Relaxed structures from a DFT study of these cases:
- a regular Sn-Al bond with added F near the interface of amorphous Al2O3 on SnO(001)
- a regular Sn-Al bond near the interface of amorphous Al2O3 on SnO(001)

They can include metastable forms and reference structures, such as a clean host or a free molecule. Learned potentials proposed many of the starting structures, and made any amorphous part.

A periodic cell (Al50FO123Sn48, charge +1), relaxed in HSE06+D3(BJ):
222
Lattice="10.7281 0 0 0 10.7281 0 0 0 28.4067" pbc="T T T"
Sn 9.966 4.725 1.637
Sn 7.148 7.338 1.648
Sn 7.11 1.917 1.668
Sn 1.772 2.038 1.703
Sn 4.55 4.611 1.66
Sn 9.708 10.098 1.658
Sn 1.827 7.469 1.851
Sn 4.301 9.975 1.871
O 8.576 3.333 2.68
O 0.317 0.763 2.805
O 5.925 5.911 2.836
O 3.24 6.043 2.776
O 8.61 6.016 2.796
O 5.706 8.588 2.837
O 0.341 8.823 2.841
O 5.667 0.543 2.865
O 5.891 3.225 2.91
O 0.518 3.444 2.936
O 3.213 3.355 2.907
O 0.577 6.143 2.907
O 8.397 8.703 2.863
O 2.978 0.68 2.965
O 8.341 0.671 2.968
O 3.018 8.694 3.177
Sn 7.27 4.617 3.919
Sn 4.458 1.979 4.029
Sn 9.79 2.061 3.959
Sn 1.884 4.717 4.003
Sn 4.52 7.254 4.03
Sn 9.808 7.399 3.967
Sn 7.062 9.992 4.005
Sn 1.609 10.133 4.065
Sn 7.138 1.876 6.44
Sn 1.796 1.997 6.452
Sn 4.572 4.583 6.45
Sn 9.939 4.654 6.458
Sn 7.183 7.242 6.467
Sn 1.786 7.356 6.473
Sn 4.375 9.962 6.453
Sn 9.736 9.978 6.467
O 0.358 0.659 7.529
O 8.584 3.241 7.497
O 3.225 5.983 7.521
O 5.738 8.564 7.539
O 5.715 0.512 7.592
O 3.036 0.628 7.626
O 3.223 3.304 7.619
O 0.352 8.7 7.639
O 8.391 0.557 7.688
O 5.903 3.192 7.659
O 0.537 3.348 7.677
O 5.918 5.876 7.666
O 8.607 5.93 7.651
O 0.546 6.043 7.693
O 8.427 8.587 7.685
O 3.053 8.669 7.712
Sn 4.473 1.902 8.743
Sn 9.825 1.94 8.672
Sn 7.257 4.536 8.731
Sn 1.905 4.662 8.74
Sn 4.484 7.267 8.694
Sn 7.045 9.921 8.742
Sn 1.704 10.043 8.742
Sn 9.848 7.31 8.766
Sn 9.897 4.239 11.019
Sn 6.855 7.227 11.083
Sn 2.143 7.265 11.109
Sn 9.803 10.259 11.07
Sn 1.871 1.965 11.208
Sn 4.7 4.483 11.228
Sn 7.109 1.74 11.255
Sn 4.313 9.96 11.284
O 0.351 0.76 12.219
O 8.627 3.025 12.214
O 8.769 5.626 12.184
O 3.389 5.933 12.223
O 3.3 3.234 12.338
O 0.793 6.172 12.337
O 8.217 8.329 12.301
O 5.621 8.512 12.285
O 0.201 8.88 12.257
O 5.702 0.451 12.419
O 0.575 3.37 12.408
O 8.393 0.377 12.456
O 3.012 0.579 12.456
O 5.963 3.133 12.477
O 6.029 5.822 12.458
Sn 9.861 7.238 12.492
O 2.983 8.602 12.564
Sn 7.356 4.489 13.522
Sn 1.972 4.624 13.461
Sn 7.068 9.793 13.523
Sn 4.482 1.873 13.62
Sn 9.895 1.933 13.569
Sn 4.487 7.211 13.627
Sn 1.645 9.993 13.58
F 9.757 7.134 14.531
O 10.503 4.573 15.693
Al 10.421 6.499 16.017
O 1.524 6.253 16.116
O 3.084 8.8 16.435
Al 1.371 4.539 16.621
O 0.117 8.178 16.734
O 2.578 3.43 16.974
O 8.95 6.027 16.998
Al 1.899 7.717 17.013
Al 9.549 4.361 17.179
O 0.544 1.613 17.346
O 8.887 0.021 17.352
O 8.64 2.953 17.631
Al 3.867 9.774 17.617
O 5.816 4.018 17.721
Al 9.87 9.269 17.702
Al 2.178 1.984 17.827
O 3.384 0.691 17.905
Al 9.69 1.496 17.939
O 8.312 8.517 18.02
O 5.654 9.392 18.009
O 0.303 4.707 18.121
Al 7.336 10.197 18.238
Al 6.965 2.96 18.433
O 4.359 6.692 18.522
Al 8.358 6.83 18.453
O 6.713 1.217 18.744
O 1.73 7.099 18.701
O 6.751 6.619 18.956
Al 5.535 7.892 19.014
Al 5.743 5.124 19.067
O 3.041 9.317 19.124
O 10.706 9.422 19.262
Al 0.504 5.922 19.44
O 9.463 6.179 19.648
O 9.583 1.221 19.653
O 2.212 1.949 19.688
Al 3.24 6.167 19.74
Al 3.012 0.276 19.847
O 7.084 4.069 19.851
Al 1.585 8.575 19.977
O 7.678 10.104 20.015
O 1.902 5.014 20.23
Al 6.421 0.767 20.511
O 4.567 5.146 20.463
Al 9.536 10.07 20.503
O 4.557 0.588 20.677
O 5.679 8.39 20.736
Al 2.095 3.303 20.832
O 0.548 7.279 20.823
Al 9.981 2.013 21.122
O 2.994 7.364 21.071
O 1.898 10 21.116
Al 9.407 6.679 21.418
O 8.932 8.462 21.354
O 6.245 2.284 21.461
O 0.567 3.058 21.608
Al 7.243 3.874 21.618
Al 7.22 8.999 21.568
O 3.557 3.164 21.826
O 10.063 0.393 21.875
O 8.845 3.142 21.86
O 7.863 5.797 21.942
Al 4.461 7.917 21.947
Al 4.619 1.793 21.993
Al 1.484 6.428 22.118
O 6.84 10.67 22.139
Al 4.334 4.836 22.253
O 10.58 5.585 22.382
O 4.98 6.482 22.759
Al 2.095 9.478 22.771
Al 10.105 3.903 22.946
O 2.626 5.285 22.929
O 6.004 4.313 23.037
O 3.853 9.21 22.99
O 6.885 8.23 23.123
Al 6.717 6.339 23.17
O 1.493 7.846 23.262
Al 7.368 0.609 23.642
Al 10.494 0.569 23.59
O 4.385 1.074 23.579
O 10.495 2.296 23.937
O 1.358 10.608 23.864
O 8.927 10.679 24.142
O 7.282 2.263 24.157
O 9.114 4.393 24.365
Al 4.663 9.976 24.372
Al 5.852 3.342 24.701
O 3.988 3.663 24.67
Al 2.652 4.818 24.656
O 6.404 10.392 24.85
O 7.131 6.623 24.871
Al 6.921 8.431 24.923
Al 1.449 7.436 24.964
Al 3.723 1.824 25.11
O 1.069 4.294 25.223
O 5.128 8.406 25.287
Al 8.38 2.989 25.441
O 2.888 6.426 25.438
O 10.673 6.711 25.487
Al 0.482 2.543 25.578
O 3.589 10.607 25.641
O 2.083 1.825 25.713
Al 10.086 5.018 25.716
O 1.421 8.904 25.832
Al 1.671 10.722 25.813
O 5.28 2.03 25.91
O 6.972 4.02 25.922
Al 9.071 10.589 25.921
O 10.674 0.572 25.96
O 8.464 8.849 26.041
Al 4.317 7.2 26.32
Al 6.302 0.733 26.444
Al 7.058 5.704 26.367
O 8.006 1.164 26.456
O 9.848 3.31 26.465
Al 9.591 7.544 26.681
O 8.766 5.969 26.877
O 5.545 6.221 27.024
Al 3.867 9.983 27.378
O 3.413 8.232 27.451
Al 1.59 8.687 27.613
O 5.496 10.512 27.614
O 2.123 10.402 27.702
O 10.67 8.145 27.905

A periodic cell (Al50FO123Sn48, charge +1), relaxed in HSE06+D3(BJ):
222
Lattice="10.7281 0 0 0 10.7281 0 0 0 28.4067" pbc="T T T"
Sn 9.997 4.737 1.644
Sn 7.144 1.924 1.674
Sn 1.805 2.052 1.713
Sn 4.58 4.619 1.664
Sn 7.169 7.343 1.653
Sn 9.729 10.112 1.668
Sn 1.839 7.485 1.857
Sn 4.317 9.986 1.871
O 8.613 3.34 2.682
O 0.346 0.777 2.806
O 5.948 5.916 2.844
O 8.634 6.024 2.796
O 3.261 6.059 2.763
O 5.719 8.594 2.831
O 5.694 0.548 2.857
O 5.929 3.228 2.912
O 3.251 3.369 2.915
O 0.555 3.459 2.941
O 0.599 6.156 2.916
O 8.411 8.71 2.862
O 0.354 8.838 2.852
O 3.006 0.693 2.973
O 8.37 0.679 2.979
O 3.031 8.706 3.176
Sn 7.3 4.623 3.926
Sn 4.493 1.987 4.035
Sn 9.822 2.072 3.967
Sn 1.916 4.733 4.01
Sn 4.539 7.263 4.03
Sn 9.826 7.409 3.976
Sn 7.081 9.999 4.008
Sn 1.633 10.147 4.074
Sn 7.177 1.88 6.455
Sn 1.834 2.008 6.466
Sn 4.613 4.589 6.462
Sn 9.981 4.659 6.47
Sn 7.22 7.247 6.475
Sn 1.826 7.368 6.483
Sn 4.409 9.969 6.466
Sn 9.772 9.987 6.477
O 0.396 0.669 7.533
O 8.627 3.245 7.509
O 3.267 5.995 7.524
O 5.775 8.569 7.545
O 5.753 0.516 7.601
O 3.073 0.639 7.636
O 3.265 3.314 7.632
O 0.389 8.712 7.646
O 8.429 0.56 7.7
O 5.944 3.196 7.67
O 0.58 3.357 7.692
O 5.96 5.88 7.672
O 8.647 5.935 7.653
O 0.587 6.051 7.695
O 8.463 8.592 7.69
O 3.09 8.679 7.726
Sn 9.866 1.943 8.69
Sn 7.3 4.542 8.742
Sn 4.528 7.272 8.705
Sn 4.513 1.908 8.758
Sn 1.948 4.674 8.751
Sn 9.887 7.318 8.774
Sn 7.083 9.925 8.754
Sn 1.74 10.053 8.755
Sn 9.963 4.248 11.037
Sn 6.917 7.231 11.103
Sn 2.197 7.288 11.116
Sn 9.859 10.254 11.11
Sn 1.917 1.966 11.25
Sn 4.743 4.483 11.241
Sn 7.157 1.737 11.274
Sn 4.355 9.965 11.319
O 8.677 3.03 12.224
O 8.81 5.634 12.172
O 3.442 5.951 12.217
O 0.391 0.768 12.252
O 0.833 6.148 12.278
O 8.27 8.322 12.342
O 5.672 8.511 12.309
O 0.257 8.876 12.306
O 5.747 0.452 12.444
O 3.345 3.249 12.373
O 0.621 3.376 12.448
O 8.436 0.378 12.483
O 3.061 0.586 12.492
O 6.011 3.13 12.492
O 6.08 5.816 12.458
Sn 9.918 7.231 12.527
O 3.034 8.6 12.61
Sn 7.413 4.492 13.522
Sn 2.012 4.654 13.479
Sn 4.532 1.88 13.641
Sn 9.937 1.939 13.59
Sn 4.537 7.207 13.635
Sn 7.116 9.792 13.553
Sn 1.702 9.977 13.65
F 9.891 7 14.523
O 10.621 4.627 15.735
Al 10.553 6.59 16.11
O 1.695 6.265 16.289
O 3.261 8.788 16.401
Al 1.414 4.56 16.72
O 10.716 8.218 16.686
O 8.964 6.018 16.998
O 2.641 3.494 17.117
Al 9.578 4.37 17.15
Al 2.604 7.444 17.25
O 0.561 1.663 17.334
O 8.868 0.015 17.376
O 8.664 2.943 17.586
Al 3.873 9.86 17.593
O 5.832 3.938 17.741
Al 9.816 9.23 17.694
O 3.405 0.754 17.917
Al 9.712 1.483 17.927
Al 2.181 2.015 17.864
O 5.63 9.428 18.028
O 8.225 8.515 18.079
O 0.279 4.688 18.184
Al 7.324 10.191 18.255
Al 7.026 2.899 18.406
Al 8.281 6.807 18.413
O 4.065 6.921 18.351
O 6.701 1.196 18.747
O 6.601 6.558 18.8
O 1.661 7.095 18.765
Al 5.464 7.896 18.945
Al 5.833 4.976 19.114
O 2.945 9.353 19.055
O 10.636 9.424 19.277
Al 0.43 5.931 19.466
O 9.573 1.248 19.646
O 2.165 1.936 19.718
Al 3.165 6.198 19.738
O 9.38 6.205 19.655
Al 2.969 0.272 19.856
O 7.145 4.011 19.862
Al 1.483 8.605 19.931
O 7.654 10.12 20.044
O 1.866 5.028 20.269
O 4.561 5.228 20.355
Al 6.389 0.76 20.511
Al 9.492 10.065 20.517
O 4.523 0.584 20.674
O 5.651 8.348 20.681
Al 2.064 3.31 20.837
O 0.491 7.289 20.846
Al 9.978 2.008 21.126
O 2.976 7.365 21.077
O 1.869 9.989 21.105
Al 9.372 6.687 21.427
O 8.886 8.463 21.383
O 6.224 2.278 21.457
O 0.561 3.046 21.644
Al 7.176 8.995 21.558
Al 7.247 3.845 21.653
O 3.576 3.199 21.76
O 10.036 0.388 21.876
O 8.841 3.124 21.879
O 7.828 5.782 21.936
Al 4.444 7.922 21.932
Al 4.595 1.795 21.986
Al 1.455 6.42 22.11
O 6.766 10.655 22.148
Al 4.311 4.851 22.214
O 10.549 5.574 22.38
O 4.955 6.472 22.722
Al 2.066 9.459 22.759
O 2.61 5.274 22.915
Al 10.096 3.891 22.962
O 5.969 4.308 23.019
O 3.83 9.211 22.974
O 6.816 8.219 23.106
Al 6.683 6.329 23.161
O 1.472 7.83 23.263
Al 7.33 0.597 23.638
Al 10.462 0.551 23.596
O 4.34 1.082 23.569
O 10.453 2.277 23.948
O 1.33 10.59 23.856
O 7.244 2.257 24.141
O 8.888 10.661 24.131
O 9.081 4.384 24.362
Al 4.629 9.967 24.366
Al 2.624 4.807 24.642
Al 5.815 3.33 24.697
O 3.954 3.648 24.665
O 6.367 10.382 24.846
O 7.101 6.615 24.858
Al 6.881 8.422 24.914
Al 1.42 7.424 24.964
Al 3.688 1.813 25.111
O 1.034 4.281 25.194
O 5.09 8.393 25.274
Al 8.35 2.975 25.432
O 2.858 6.411 25.432
O 10.643 6.699 25.485
Al 0.451 2.532 25.578
O 3.559 10.6 25.636
O 2.048 1.812 25.715
Al 10.051 5.009 25.714
O 1.395 8.89 25.833
Al 1.64 10.706 25.811
O 10.64 0.549 25.946
O 5.248 2.019 25.905
O 6.94 4.01 25.908
Al 9.035 10.572 25.912
O 8.427 8.835 26.032
Al 4.284 7.19 26.316
Al 6.271 0.724 26.44
O 7.975 1.158 26.437
Al 7.027 5.694 26.356
O 9.819 3.302 26.462
Al 9.559 7.533 26.679
O 8.733 5.957 26.867
O 5.515 6.212 27.009
O 3.386 8.223 27.447
Al 3.838 9.974 27.381
Al 1.56 8.675 27.619
O 5.47 10.498 27.605
O 2.093 10.393 27.698
O 10.638 8.134 27.9

A periodic cell (Al50FO123Sn48, charge -1), relaxed in HSE06+D3(BJ):
222
Lattice="10.7281 0 0 0 10.7281 0 0 0 28.4067" pbc="T T T"
Sn 7.126 1.929 1.745
Sn 4.573 4.595 1.737
Sn 9.976 4.702 1.718
Sn 7.184 7.335 1.722
Sn 9.73 10.086 1.737
Sn 1.781 2.007 1.778
Sn 1.848 7.429 1.877
Sn 4.326 9.967 1.897
O 8.585 3.333 2.774
O 3.264 6.011 2.838
O 5.684 0.55 2.898
O 0.332 0.725 2.886
O 5.952 5.915 2.885
O 8.636 6.018 2.862
O 0.601 6.101 2.95
O 5.735 8.594 2.88
O 8.427 8.701 2.94
O 0.375 8.781 2.874
O 2.996 0.641 3.012
O 8.359 0.668 3.016
O 5.901 3.231 2.987
O 3.223 3.319 2.952
O 0.529 3.407 2.995
O 3.052 8.664 3.182
Sn 7.281 4.624 4.011
Sn 9.847 7.382 4.042
Sn 4.472 1.955 4.1
Sn 9.806 2.037 4.05
Sn 1.9 4.687 4.074
Sn 4.539 7.254 4.09
Sn 7.077 9.995 4.075
Sn 1.647 10.083 4.129
Sn 1.801 1.925 6.569
Sn 7.165 1.897 6.562
Sn 4.594 4.564 6.562
Sn 9.957 4.616 6.556
Sn 1.851 7.293 6.564
Sn 7.217 7.268 6.562
Sn 4.416 9.928 6.57
Sn 9.776 9.976 6.567
O 8.591 3.257 7.633
O 0.421 8.643 7.648
O 5.745 0.531 7.663
O 0.383 0.599 7.668
O 3.06 0.553 7.72
O 3.226 3.236 7.677
O 3.268 5.92 7.654
O 5.955 5.895 7.711
O 8.633 5.944 7.683
O 0.593 5.962 7.729
O 5.791 8.579 7.66
O 8.424 0.578 7.756
O 5.908 3.214 7.764
O 0.538 3.281 7.75
O 3.113 8.597 7.791
O 8.475 8.62 7.756
Sn 4.488 1.877 8.847
Sn 9.848 1.925 8.839
Sn 1.914 4.599 8.84
Sn 7.28 4.574 8.838
Sn 4.537 7.24 8.844
Sn 9.9 7.286 8.847
Sn 1.737 9.956 8.85
Sn 7.099 9.94 8.853
Sn 1.814 1.794 11.285
Sn 4.674 4.507 11.298
Sn 9.987 4.484 11.283
Sn 1.945 7.222 11.335
Sn 7.204 7.237 11.348
Sn 7.171 1.822 11.366
Sn 4.43 9.863 11.386
Sn 9.774 9.932 11.375
O 3.286 3.13 12.306
O 0.367 0.52 12.43
O 8.62 3.187 12.395
O 3.337 5.835 12.395
O 0.657 5.872 12.445
O 8.701 5.88 12.39
O 0.426 8.543 12.425
O 3.052 0.481 12.495
O 5.733 0.498 12.461
O 0.584 3.178 12.45
O 6.027 5.843 12.477
O 5.821 8.541 12.471
O 8.402 0.482 12.567
O 5.939 3.175 12.563
O 3.131 8.511 12.624
O 8.5 8.515 12.639
Sn 9.945 7.19 13.434
Sn 1.998 4.45 13.521
Sn 4.472 1.839 13.633
Sn 7.325 4.51 13.635
Sn 9.886 1.867 13.674
Sn 4.561 7.166 13.692
Sn 1.734 9.917 13.712
Sn 7.113 9.895 13.724
F 9.814 9.689 15.442
O 10.491 4.522 15.652
Al 10.443 6.45 15.919
O 1.591 6.169 16.028
O 3.061 8.753 16.421
Al 1.37 4.482 16.555
O 0.128 7.957 16.838
O 8.905 6.027 16.875
O 2.597 3.44 17.028
Al 1.901 7.621 16.959
Al 9.517 4.389 17.13
Al 9.778 9.37 17.185
O 8.738 0.175 17.337
O 0.488 1.703 17.313
O 8.587 3.017 17.615
Al 3.809 9.763 17.584
O 5.79 4.095 17.667
Al 2.128 1.994 17.818
O 8.261 8.598 17.781
O 3.304 0.676 17.882
Al 9.627 1.559 17.889
O 5.595 9.431 17.971
O 0.285 4.728 18.058
Al 7.283 10.245 18.143
Al 8.381 6.934 18.295
Al 6.909 3.012 18.384
O 4.399 6.7 18.507
O 6.62 1.279 18.707
O 1.792 7.065 18.668
O 6.795 6.692 18.899
Al 5.733 5.209 19.006
Al 5.552 7.932 18.967
O 10.642 9.488 19.031
O 3 9.312 19.1
Al 0.488 5.953 19.348
O 9.448 6.239 19.528
O 9.536 1.269 19.6
O 2.169 1.957 19.675
Al 3.219 6.202 19.693
Al 2.966 0.279 19.804
O 7.037 4.113 19.808
Al 1.429 8.662 19.804
O 7.619 10.122 19.92
O 1.862 5.045 20.218
Al 9.504 10.12 20.3
Al 6.374 0.79 20.441
O 4.548 5.165 20.421
O 4.509 0.598 20.642
O 0.524 7.334 20.727
O 5.66 8.409 20.698
Al 2.063 3.33 20.794
O 1.811 10.016 21.036
Al 9.942 2.033 21.071
O 2.992 7.328 21.075
O 8.912 8.495 21.228
Al 9.388 6.719 21.297
O 6.208 2.3 21.412
Al 7.217 9.029 21.487
O 0.534 3.07 21.575
Al 7.205 3.895 21.555
O 10.012 0.395 21.778
O 3.525 3.188 21.789
O 8.811 3.17 21.804
Al 4.584 1.815 21.938
O 7.854 5.827 21.875
Al 4.441 7.924 21.899
Al 1.487 6.45 22.007
O 6.824 10.693 22.07
Al 4.315 4.87 22.197
O 10.561 5.617 22.275
O 4.986 6.507 22.732
Al 2.051 9.47 22.678
Al 10.082 3.943 22.861
O 2.607 5.303 22.887
O 3.816 9.229 22.928
O 5.984 4.324 22.984
Al 6.727 6.38 23.106
O 6.909 8.263 23.063
O 1.454 7.851 23.192
Al 10.466 0.57 23.476
O 4.364 1.09 23.526
Al 7.358 0.618 23.573
O 1.321 10.605 23.791
O 10.447 2.291 23.882
O 7.269 2.271 24.094
O 8.918 10.687 24.084
O 9.111 4.42 24.295
Al 4.638 9.994 24.304
Al 5.839 3.357 24.634
O 3.971 3.676 24.631
Al 2.634 4.83 24.599
O 7.135 6.65 24.813
O 6.388 10.406 24.785
Al 1.434 7.446 24.89
Al 6.916 8.456 24.86
Al 3.711 1.84 25.056
O 1.055 4.294 25.169
O 5.116 8.421 25.219
Al 8.375 3.006 25.355
O 2.871 6.44 25.383
O 10.664 6.719 25.429
Al 0.457 2.535 25.512
O 2.064 1.829 25.64
O 3.575 10.617 25.586
Al 1.654 -0.001 25.747
Al 10.08 5.027 25.657
O 6.967 4.037 25.846
O 1.416 8.911 25.771
O 10.667 0.582 25.94
O 5.271 2.042 25.851
Al 9.067 10.605 25.863
O 8.463 8.864 25.992
Al 7.052 5.719 26.301
Al 4.306 7.213 26.255
Al 6.291 0.742 26.383
O 7.992 1.169 26.398
O 9.828 3.32 26.396
Al 9.589 7.551 26.631
O 8.759 5.979 26.819
O 5.535 6.233 26.948
Al 3.858 9.994 27.327
O 3.407 8.24 27.4
Al 1.588 8.692 27.554
O 5.482 10.527 27.555
O 2.119 10.405 27.651
O 10.683 8.132 27.851

A periodic cell (Al50FO123Sn48, charge -1), relaxed in HSE06+D3(BJ):
222
Lattice="10.7281 0 0 0 10.7281 0 0 0 28.4067" pbc="T T T"
Sn 7.157 1.938 1.688
Sn 1.816 2.012 1.727
Sn 4.609 4.612 1.676
Sn 10.023 4.701 1.659
Sn 7.213 7.351 1.664
Sn 9.754 10.085 1.685
Sn 1.874 7.44 1.853
Sn 4.342 9.985 1.873
O 8.629 3.333 2.709
O 5.707 0.569 2.848
O 0.361 0.724 2.823
O 5.99 5.934 2.827
O 3.302 6.032 2.78
O 8.674 6.021 2.78
O 5.757 8.614 2.824
O 0.393 8.782 2.839
O 5.944 3.249 2.927
O 3.266 3.338 2.892
O 0.571 3.404 2.948
O 0.638 6.096 2.903
O 8.449 8.701 2.892
O 3.021 0.662 2.981
O 8.383 0.67 2.956
O 3.072 8.678 3.148
Sn 7.324 4.635 3.944
Sn 9.839 2.037 3.991
Sn 1.94 4.688 4.023
Sn 4.578 7.264 4.038
Sn 9.869 7.377 3.989
Sn 7.106 10.006 4.023
Sn 4.509 1.981 4.051
Sn 1.666 10.098 4.088
Sn 1.843 1.935 6.487
Sn 7.204 1.908 6.482
Sn 4.646 4.593 6.482
Sn 10.008 4.591 6.473
Sn 1.906 7.297 6.48
Sn 7.271 7.272 6.473
Sn 4.463 9.963 6.485
Sn 9.823 9.954 6.481
O 0.428 0.577 7.566
O 3.103 0.587 7.643
O 5.785 0.563 7.592
O 8.464 0.556 7.643
O 8.637 3.237 7.561
O 3.27 3.266 7.581
O 0.649 5.939 7.622
O 6.011 5.924 7.632
O 8.688 5.926 7.578
O 3.327 5.952 7.579
O 0.474 8.624 7.573
O 5.848 8.612 7.553
O 5.953 3.245 7.681
O 0.582 3.259 7.687
O 3.169 8.629 7.691
O 8.53 8.597 7.68
Sn 4.529 1.91 8.77
Sn 9.891 1.892 8.754
Sn 1.966 4.603 8.756
Sn 7.333 4.582 8.757
Sn 4.599 7.274 8.753
Sn 9.955 7.263 8.753
Sn 7.148 9.944 8.76
Sn 1.787 9.965 8.761
Sn 1.856 1.813 11.245
Sn 10.047 4.374 11.186
Sn 4.732 4.543 11.237
Sn 2.053 7.226 11.161
Sn 7.279 7.243 11.194
Sn 9.827 9.91 11.2
Sn 7.22 1.833 11.283
Sn 4.495 9.944 11.265
O 0.751 5.795 12.217
O 8.778 5.8 12.21
O 0.533 8.484 12.206
O 0.421 0.462 12.296
O 3.324 3.202 12.276
O 3.42 5.906 12.317
O 5.906 8.601 12.293
O 8.435 0.409 12.355
O 5.759 0.578 12.364
O 8.683 3.126 12.383
O 6.104 5.912 12.391
O 8.603 8.459 12.443
O 3.088 0.527 12.45
O 0.632 3.125 12.493
O 6 3.243 12.492
O 3.215 8.574 12.456
Sn 10.07 7.09 13.223
Sn 2.042 4.522 13.469
Sn 7.402 4.553 13.546
Sn 1.771 9.876 13.532
Sn 9.959 1.849 13.643
Sn 4.535 1.886 13.572
Sn 4.655 7.24 13.557
Sn 7.21 9.857 13.572
F 8.792 8.183 15.41
O 10.436 4.05 15.615
Al 10.094 7.078 15.87
O 1.151 6.287 16.075
Al 1.19 4.513 16.483
O 3.099 8.679 16.459
O 0.181 8.436 16.77
O 8.973 6.07 16.917
O 2.434 3.452 16.964
Al 9.498 4.37 17.03
Al 1.813 7.67 16.958
O 8.772 0.097 17.365
O 0.496 1.432 17.41
O 8.56 3.005 17.634
Al 3.801 9.745 17.603
O 5.737 4.028 17.717
Al 9.831 9.415 17.705
Al 2.101 1.979 17.794
O 3.322 0.675 17.889
Al 9.615 1.56 17.928
O 5.606 9.4 18.014
O 0.203 4.664 18.072
O 8.324 8.569 18.107
Al 7.272 10.226 18.239
Al 6.904 2.987 18.422
Al 8.345 6.85 18.387
O 4.341 6.675 18.535
O 1.69 7.074 18.67
O 6.629 1.246 18.753
O 6.733 6.623 18.892
Al 5.674 5.153 19.042
Al 5.517 7.889 18.988
O 2.981 9.315 19.125
Al 0.438 5.883 19.347
O 10.655 9.484 19.291
O 9.483 1.267 19.649
O 9.413 6.189 19.616
O 2.17 1.96 19.675
Al 3.166 6.174 19.709
Al 2.959 0.285 19.814
O 6.999 4.088 19.852
Al 1.497 8.6 19.942
O 7.605 10.14 20.029
O 1.828 5.02 20.221
Al 6.358 0.789 20.505
O 4.496 5.148 20.456
Al 9.463 10.096 20.496
O 4.496 0.597 20.674
O 5.639 8.376 20.722
Al 2.04 3.309 20.809
O 0.488 7.292 20.793
Al 9.917 2.042 21.104
O 2.939 7.351 21.064
O 1.847 10.01 21.109
O 8.878 8.485 21.35
Al 9.373 6.701 21.372
O 6.186 2.294 21.476
O 0.515 3.066 21.604
Al 7.185 3.893 21.603
Al 7.165 9.014 21.554
O 3.493 3.171 21.827
O 10.001 0.422 21.863
O 8.788 3.165 21.861
O 7.82 5.816 21.926
Al 4.404 7.916 21.92
Al 4.554 1.8 21.985
Al 1.436 6.434 22.072
O 6.765 10.676 22.146
Al 4.279 4.849 22.234
O 10.531 5.601 22.368
O 4.935 6.493 22.75
Al 2.048 9.479 22.752
Al 10.059 3.924 22.927
O 2.575 5.295 22.921
O 5.955 4.328 23.033
O 3.808 9.21 22.978
O 6.845 8.243 23.115
Al 6.676 6.358 23.151
O 1.444 7.848 23.241
Al 7.327 0.616 23.631
Al 10.453 0.582 23.566
O 4.331 1.077 23.573
O 10.45 2.304 23.937
O 1.309 10.607 23.856
O 7.241 2.27 24.149
O 8.891 10.69 24.134
O 9.078 4.402 24.358
Al 4.621 9.982 24.356
Al 2.608 4.824 24.641
Al 5.811 3.353 24.685
O 3.942 3.667 24.669
O 6.365 10.399 24.842
O 7.098 6.632 24.856
Al 1.409 7.439 24.939
Al 6.884 8.44 24.909
Al 3.683 1.827 25.105
O 1.033 4.295 25.227
O 5.092 8.411 25.269
Al 8.344 2.996 25.424
O 2.848 6.432 25.423
O 10.635 6.713 25.47
Al 0.442 2.542 25.575
O 3.553 10.609 25.637
O 2.043 1.824 25.708
Al 10.051 5.021 25.709
O 1.391 8.9 25.821
Al 1.633 10.718 25.809
O 5.242 2.038 25.898
O 6.934 4.026 25.907
Al 9.037 10.595 25.913
O 10.639 0.574 25.969
O 8.433 8.854 26.031
Al 7.024 5.71 26.349
Al 4.281 7.205 26.299
Al 6.268 0.742 26.428
O 7.971 1.171 26.443
O 9.806 3.314 26.456
Al 9.56 7.544 26.671
O 8.731 5.971 26.862
O 5.507 6.223 26.997
O 3.388 8.233 27.436
Al 3.837 9.987 27.384
Al 1.566 8.673 27.607
O 5.47 10.515 27.593
O 2.089 10.393 27.696
O 10.65 8.124 27.89
